{"formula": "monoclinic Pt4Co3WMo", "sg": "Cm, #8", "xc": "DFT-LDA", "remark": "doubtful: it includes the strain energy of another functional's geometry", "W2Co3Pt4–Mo2Co3Pt4 mixing energy (C2/m endmembers as reference) [meV per atom]": -0.196}